Computed values

r²SCAN+rVV10 predicts that an N atom (in C9H17N2Zr; bonded to 2 C and Zr; N-C 1.45 Å, N-Zr 2.10 Å) of the adsorbed product of the step O-H* + ZrCp(NMe2)3 → O-Zr(C5H5)(NMe2)2* + HNMe2 on hydroxylated monoclinic HfO2(-111), with 2.3 terminal OH, 2.3 bridging OH and 2.3 H2O per nm² (coverage 0.76 per nm²) (remark: the product may have lower forms) has a Δz above the uppermost heavy atom of the adsorbate-free surface of 2.2 Å.
PBEsol on HSE06 geometries gives the complex formed by Li in an interstitial position and a Ga atom occupying a Si lattice site (Li_i–Ga_Si) in α-quartz silicon dioxide (P3221, #154) (charge +1, spin 1/2, about C1 symmetry, nucleus: O with 1 Si at 1.61 Å, 1 Ga at 1.81 Å and 1 Li at 1.94 Å, 3.02 Å from the atom with the most spin) (remark: HSE06, which gave the structure, may spread the hole too far) an isotropic hyperfine interaction with the oxygen-17 nucleus of -0.24 MHz, an anisotropic part b of the ¹⁷O hyperfine interaction (A∥ = a_iso + 2b) of -7.25 MHz, a ¹⁷O NQCC of -4.76 MHz and an integrated spin magnetization in the atom's Voronoi volume of 0.045 electrons.
r²SCAN+rVV10 gives the reaction N-H* + AlH3(NMe3) → N-AlH2(NMe3)* + H2 (first ligand exchange) on NH2/H-terminated AlN(10-10) (one NH2 per surface Al, one H per surface N) (cell area 0.93 nm²) (remark: this method missed its lab check on barriers; a higher saddle may lie on the way; a lower path may exist) an E(TS) − E(adsorbed reactants) of 1.03 eV and a relative energy of the TS (separated reactants = 0) of 0.05 eV.
TASK on r²SCAN geometries predicts that crystalline BAs (F-43m) containing 6.25 S_As impurities per hundred As sites (2.3×10²¹ cm⁻³) (neutral dopants on a regular lattice, r2SCAN cell of the dopant-free crystal, SOC off) (remark: the same calculation in HSE06 missed its lab check) has a calculated doping-induced change in the separation of the host-like conduction and valence band edges of -0.010 eV.
r²SCAN gives an O atom (bonded to 4 Zn; 3.06 Å from the defect) at an O vacancy holding one H (charge +1; as H on metal; the missing O was bonded to 1 In and 3 Zn; nearest metals Zn at 1.9 Å, Zn at 1.9 Å, In at 2.4 Å, Zn at 2.8 Å and In at 3.0 Å) in non-crystalline In-Zn oxide of metal composition In:Zn = 1:2 (remark: such values missed their lab check; a learned potential made the glass; includes a lasting rearrangement of the glass) a NQCC C_Q for ¹⁷O of 1.71 MHz and an electric field gradient asymmetry parameter of 0.56.
rev-vdW-DF2 predicts that a 6-atom Mg cluster on bare rutile TiO2(110) (unreacted with the surface) (remark: the same calculation in r2SCAN+rVV10 missed its lab check; a larger cell may hold a lower, longer shape; rests on an intact structure that is metastable against reacting with the surface; depends on the slab's thickness) has an energy change on going from the flat-lying to the heaped or upright form of 0.17 eV.
HSE gives Ta in an interstitial position (Ta_i) in indium aluminum phosphide (InAl3P4) (P-43m, #215) (alloy with ordered site occupancies) (remark: a lower state may be missing; this method missed its lab check on levels) an emission linewidth at room temperature for hole capture by the +1 charge state of 0.24 eV.
r²SCAN+rVV10 predicts that the etch step F2(g) → F (on the site's neighbour Si) + F (on the site's own Si), with the surface's Si-Si parted (the first reaction of F2 near the Si-Si back bond of (*Si)(*SiF)2SiF) on fluorine-terminated silicon (110) with one Si-F bond per top-layer atom (cell area 1.25 nm²) has a TS bond distance of the F–F bond cleaved in the reaction of 1.46 Å.
HSE predicts that WSe2 (2H, freestanding monolayer, 4% biaxial tension) with Mo in place of one W atom has a most stable charge state for EF at midgap of 0.00 e and a one and only stable charge state of 0.00 e.
r²SCAN predicts that the complex formed by a Si vacancy defect and a P atom occupying a Si lattice site (Vac_Si–P_Si) in 4H-silicon carbide (ground-state configuration in each charge state) (remark: not checked against measurements) has a lowest principal value of the elastic dipole tensor for q = -2, EF = E_VBM (positive = expansive) of -3.4 eV, an intermediate principal value of the force dipole tensor (elastic dipole, positive for dilation of the crystal) in the -2 charge state, EF at the valence band top of 0.7 eV and a largest eigenvalue of the defect force-dipole tensor at charge -2, with the Fermi level at the valence band edge (positive when the defect expands the lattice) of 8.8 eV.
RPBE//rev-vdW-DF2 gives the reaction IrCp(CO)2* + O* → Ir(cyclo[CCHCHCHCH])(CO)2* + OH* on Ir(111) precovered with 5.0 O per nm² (supercell area of 1.61 nm²) (remark: the clean surface's cell may differ in width) a ΔEa,app (covered − clean), with gas-phase reference states of 1.05 eV.
r²SCAN gives an O atom (bonded to 3 In at 2.08 to 2.14 Å) in amorphous In-Ga-Zn oxide (In:Ga:Zn = 4:1:1) (defect-free, quenched sample 5) (remark: such values missed their lab check; a learned potential made the glass) a NQCC C_Q for ¹⁷O of 4.16 MHz and an electric field gradient asymmetry parameter of 0.26.